α-Nb3Br8, 2D form, 1 layer | MGGAC | density of states within about 0.2 eV of the Fermi energy 0.507 states/eV per atom
hexagonal Fe6 Ge2 Si1 [No. 189] | PBEsol+SOC | density of states within about 0.2 eV of the Fermi energy 0.662 states/eV per atom | maximum site-projected spin moment 2.251 μ_B | maximum absolute site-resolved orbital moment m_orb 0.061 μ_B
Zr8NO2, (10-10) film, about 12 Å thick (on the ordered crystal's own axes), with Se for the outermost O | vdW-DF | density of states within about 0.2 eV of the Fermi energy 0.972 states/eV per atom
cubic Ge2 Ir1(110) surface [No. 225], 16.7 Å film | v2-sregTM | density of states within about 0.2 eV of the Fermi energy 0.420 states/eV per atom
hexagonal Al3 Au1 Rh2 Zr3(10-10) surface [No. 189], 18.8 Å film | PBEsol | density of states within about 0.2 eV of the Fermi energy 0.567 states/eV per atom
orthorhombic Ti1 V3(001) surface [No. 63], 4.2 Å film | vdW-DF-C09 | density of states within about 0.2 eV of the Fermi energy 1.123 states/eV per atom
Ir2CoGe4 [C2/m] | PBEsol | density of states within about 0.2 eV of the Fermi energy 0.450 states/eV per atom | G_Hill 51.47 GPa | Hill Young's modulus EH 137.4 GPa | Poisson's ratio (Voigt–Reuss–Hill average) 0.335 | longitudinal acoustic velocity (polycrystalline average) 4.373 km s⁻¹ | isotropic aggregate VS 2.180 km s⁻¹
fluorite-type PtIn2(311) surface, 9.6 Å film | N12 | density of states within about 0.2 eV of the Fermi energy 0.543 states/eV per atom
cubic Au1 Ca1 Sn1 Y1(110) surface [No. 216], 12.9 Å film | mBEEF | density of states within about 0.2 eV of the Fermi energy 0.388 states/eV per atom
tetragonal Ga5 La4 Y1(110) surface [No. 123], 7.8 Å film | AM05 | density of states within about 0.2 eV of the Fermi energy 1.171 states/eV per atom
Zr6VGa2 [P-62m], (10-10) surface, 13.0 Å film | PBEsol | density of states within about 0.2 eV of the Fermi energy 1.095 states/eV per atom
tetragonal Ge2 Nb1 Ti2 [No. 127] | BEEF-vdW | density of states within about 0.2 eV of the Fermi energy 0.520 states/eV per atom
orthorhombic NiSe2(001) surface, 7.3 Å film | LDA | density of states within about 0.2 eV of the Fermi energy 0.457 states/eV per atom
hexagonal Ag6 Ca1 Y2(10-10) surface [No. 191], 14.0 Å film | LDA | density of states within about 0.2 eV of the Fermi energy 0.733 states/eV per atom
Au4Cu4In [I4/m], (100) surface, 8.0 Å film | PBEsol (remark: doubtful) | density of states within about 0.2 eV of the Fermi energy 0.324 states/eV per atom
rhombohedral Ir2 Pd3(10-11) surface [No. 166], 7.1 Å film | r2SCAN | density of states within about 0.2 eV of the Fermi energy 1.285 states/eV per atom
Pt4Ag [C2/m] | r²SCAN+rVV10 | density of states within about 0.2 eV of the Fermi energy 1.326 states/eV per atom
tetragonal Ge3 Mo1 Nb4(101) surface [No. 140], 9.0 Å film | HSE06 | density of states within about 0.2 eV of the Fermi energy 0.326 states/eV per atom
rhombohedral Al4 Co1 Rh1 Ru2(11-20) surface [No. 160], 6.2 Å film | LDA | density of states within about 0.2 eV of the Fermi energy 0.915 states/eV per atom
orthorhombic Bi1 Ca1 Rh1(010) surface [No. 62], 9.3 Å film | PBEsol | density of states within about 0.2 eV of the Fermi energy 0.694 states/eV per atom
monoclinic Ag4 Au3 Sn2 [No. 12] | LDA | density of states within about 0.2 eV of the Fermi energy 0.336 states/eV per atom
hexagonal Ta2N [No. 162] | PBEsol | density of states within about 0.2 eV of the Fermi energy 0.334 states/eV per atom
hexagonal Ga1 N1 Nb2 [No. 194] | r2SCAN | density of states within about 0.2 eV of the Fermi energy 0.389 states/eV per atom
tetragonal Cr1 N1 Ti1 [No. 129] | LDA | density of states within about 0.2 eV of the Fermi energy 0.603 states/eV per atom